First-principles data

crystal & space group & functional & bulk modulus B [GPa] \\
\hline
hexagonal BeZrC & P$\bar{6}$m2 & DFT (r2SCAN) & 217 \\
rock-salt BiLu & - & DFT (r2SCAN) & 61 \\
YOsSi & Pnma & DFT (r2SCAN) & 155 \\
orthorhombic Bi$_{3}$Au$_{3}$Gd$_{2}$ & Imm2 & DFT (r2SCAN) & 63 \\